| Compound | Space group | Case | Theory | Remark | Ionization energy [eV] |
|---|---|---|---|---|---|
| Ca4N2ClI | R-3m | (11-20) surface, 9.2 Å film | SOGGA | - | 3.33 |
| (010) SrS2 surface | #15 | film thickness 4.5 Å | HSE06 | - | 5.59 |
| (11-20) ordered Sn0.5Ge0.5Se0.5Te0.5 surface | #160 | film thickness 10.5 Å | HSE06@PBE | - | 4.87 |
| (010) BaN6 surface | #11 | film thickness 10.8 Å | LAK | - | 5.48 |
| Ta2S3 | P21/m | (110) surface, 8.6 Å film | HSE03 | doubtful: this k-mesh is coarse for a metal | 3.42 |
| (100) Rb2HgGeSe4 surface | #82 | film thickness 7.7 Å | LDA | - | 5.29 |
| (010) Ca5As4P4 surface | #12 | film thickness 12.1 Å | HISS | - | 4.27 |
| RhGaSe3 | #11 | two-dimensional (2D) nanosheet, 1-layer | rVV10 | - | 5.60 |